First-principles data

Ru2NiBa3O9 (#194)
functional: r2SCAN+U shifted to the HSE06 gap
ordinary index n_o at 589 nm (E ⊥ c): 2.48
refractive index n_c at 589 nm: 2.70

C8H20Br4N2Pb (#14)
functional: r2SCAN shifted to the HSE06 gap + SOC
refractive index at 589 nm nearly parallel to a*: 1.88
n_b(589 nm): 1.94
refractive index at 589 nm at 4° to the c axis: 1.96

Cu2GdCeO2S2 (#99)
functional: r2SCAN shifted to the HSE06 gap
ordinary index n_o at 589 nm (E ⊥ c): 2.48
refractive index n_c at 589 nm: 2.37

RbKVSeS2 (C2/m)
functional: r2SCAN+rVV10 shifted to the HSE06 gap
n_b(589 nm): 2.09
refractive index at 589 nm in a direction 18° from the a axis: 2.38
refractive index at 589 nm at 56° to the c axis: 2.62

NpCs4O5 (#79)
functional: r2SCAN+rVV10 shifted to the HSE06 gap
ordinary index n_o at 589 nm (E ⊥ c): 1.89
refractive index n_c at 589 nm: 1.80

SnMnCaBr6 (#163)
functional: r2SCAN+U+rVV10 shifted to the HSE06 gap
ordinary index n_o at 589 nm (E ⊥ c): 2.18
refractive index n_c at 589 nm: 2.16

PaNaRb2Se4 (#10)
functional: r2SCAN+rVV10 shifted to the HSE06 gap
refractive index at 589 nm at 49° to the c axis: 2.23
n_b(589 nm): 2.53
refractive index at 589 nm in a direction 32° from the a axis: 2.55

α-CoNaPO4
functional: r2SCAN+U shifted to the HSE06 gap
index of refraction along a at a wavelength of 589 nm: 1.71
n_b(589 nm): 1.70
refractive index n_c at 589 nm: 1.72

C5H4O4 (#63)
functional: r2SCAN+rVV10 shifted to the HSE06 gap
index of refraction along a at a wavelength of 589 nm: 1.78
n_b(589 nm): 1.67
refractive index n_c at 589 nm: 1.48

potassium Kurrol's salt (KPO3) (P21/c)
functional: r2SCAN shifted to the HSE06 gap
n_b(589 nm): 1.49
refractive index at 589 nm at 42° to the c axis: 1.51
refractive index at 589 nm in a direction 16° from the a axis: 1.52
experimental value: KPO3 (phase not stated): refractive index 1.465 (at 589 nm, in the basal plane)

AuCuY2O4 (#187)
functional: r2SCAN shifted to the HSE06 gap
ordinary index n_o at 589 nm (E ⊥ c): 2.30
refractive index n_c at 589 nm: 2.12

BiNaB2O5 (#5)
functional: r2SCAN shifted to the HSE06 gap + SOC
n_b(589 nm): 1.77
refractive index at 589 nm at 39° to the c axis: 1.82
refractive index at 589 nm in a direction 38° from the a axis: 1.91